Formula	Space group	System	Theory	Remark	Result
Ag7PSe6	P2_13, #198	-	the study of doping limits (r2SCAN, against HSE06's band edges)	-	n-type doping limit below the conduction band minimum 0.11 eV
TlAl7P8S32	P2, #3	-	HSE06+D3	-	calculated VBM–CBM gap 3.14 eV
CsPa3O2N4	P2_1/m, #11	-	r2SCAN+rVV10	-	cell volume per atom 15.9 Å3/atom
NH4KC2O4·H2O	P-1, #2	-	r2SCAN+rVV10	-	net magnetic moment μ 0.00 Bohr magnetons per atom
RbNaDy2O4	R-3m, #166	-	HSE06	4f levels left out	calculated VBM–CBM gap 5.37 eV
Cu2BeGeSe4	I-4, #82	-	r2SCAN+rVV10	-	compression modulus 75 GPa
Ti9Ge2N8	P63/mmc	face: (1 0 8)	r2SCAN, with faces that a learned potential relaxed and DFT didn't	-	E_f (5 nm NP, from slabs relaxed by MLIP, not DFT) -1.499 eV atom⁻¹
BeO	R3m, #160	Cl_O	the study of a defect in HSE06 (with r2SCAN's lattice and size correction)	-	chlorine donor binding energy below the conduction band edge with the HSE06 hybrid functional 1.60 eV; EA − E_VBM of the defect (HSE06) 7.76 eV; deepest defect level from the nearest band edge (HSE06) 1.60 eV